Simulation summary

We ran PET-OMAD-S (machine-learned potential) on B1 zirconium monocarbide and found that its longitudinal sound speed in the polycrystalline material is 7.873 km/s, its polycrystalline transverse sound velocity is 4.576 km/s and its Debye temperature from elastic wave velocities is 647.5 K. In the lab, ZrC (Fm-3m) shows a longitudinal speed of sound of 8.24 km/s (298 K) and a Debye temperature of 649 K (NaCl type, calorimetric).
When Pt2B (Pnnm) is calculated with DFT-PBEsol, the longitudinal sound speed in the polycrystalline material is 4.416 km/s, the polycrystalline transverse sound velocity is 1.893 km/s and the Debye temperature from elastic wave velocities is 271.8 K.
We ran DFT-PBEsol on BaSrCuO2Se (I4/mmm) and found that its longitudinal sound speed in the polycrystalline material is 4.505 km/s, its polycrystalline transverse sound velocity is 2.554 km/s and its Debye temperature from elastic wave velocities is 319.8 K.
We ran DFT-PBEsol on ScCoC2 (Amm2) and found that its longitudinal sound speed in the polycrystalline material is 8.055 km/s, its polycrystalline transverse sound velocity is 4.510 km/s and its Debye temperature from elastic wave velocities is 689.2 K.